First-principles data

formula & system & theory & result \\
\hline
gaseous RuI(CO)2⁻ & singlet, anion of: dicarbonyliodoruthenium & ωB97X-D3(BJ) & zero-point vibrational energy 0.472 eV; lowest vibrational frequency in the harmonic approximation 22 cm^-1; highest harmonic frequency 2026 cm^-1 \\
gaseous PbO & name: lead monoxide & ωB97X-D3(BJ) & zero-point vibrational energy 0.051 eV; harmonic vibrational frequency 819 cm^-1 \\
gaseous SiH2(iBu) & name: dihydrido(isobutyl)silicon & ωB97X-D3(BJ) & zero-point vibrational energy 3.756 eV \\
gaseous Ir(CO)(PF3) & name: carbonyl(trifluorophosphine)iridium & ωB97X-D3(BJ) & zero-point vibrational energy 0.502 eV; highest harmonic frequency 2186 cm^-1 \\
gaseous BCl3(py) & name: trichloro(pyridine)boron & ωB97X-D3(BJ) & zero-point vibrational energy 2.751 eV \\
gaseous In(iPr)3 & name: triisopropylindium & ωB97X-D3(BJ) & zero-point vibrational energy 7.598 eV \\
gaseous Si(tBu)Cl2⁻ & singlet, anion of: (tert-butyl)dichlorosilicon & ωB97X-D3(BJ) & zero-point vibrational energy 3.385 eV \\
gaseous GeH3(OtBu) & name: (tert-butoxy)germane & ωB97X-D3(BJ) & zero-point vibrational energy 4.097 eV \\